First-principles data

PBEsol predicts that Si: the Si(001) surface with 3 Al and 1 O added, structure d6a41d has a ΔE vs. initial structure of 0.07 eV.